Calculated properties

When an H interstitial near the HfO2/GaAs(110) interface (0.2 Å into the GaAs from interface 2, the lower (110) face of GaAs against HfO2, bonded to 1 O at charge +1, bonded to 2 Hf at charge -1) is calculated with HSE06 (remark: one site in one model; shallow levels aren't counted; its depth differs with its charge), the equilibrium charge state with EF = E_VBM of GaAs is 1 e and the q(EF = E_CBM), GaAs is -1 e.